First-principles data

compound; space group; theory; ΔE_f [eV per atom]
orthorhombic AlGa₂YN₄; Pmm2, no. 25; hybrid DFT (HSE06); -0.91
Ti4In3; P6/mmm; RPA@r²SCAN; -0.04
rhombohedral SrCaSeTe; R3m, no. 160; PET-MAD-S 1.6 (machine-learned potential); -2.16
tetragonal In₃CuBa; I4̄m2, no. 119; hybrid DFT (HSE06); -0.31